gaseous TiCl4(PH3)⁻, doublet, anion of: tetrachloro(phosphine)titanium
functional: ωB97X-D3(BJ)
Hirshfeld spin population on the phosphine ligand: 0.02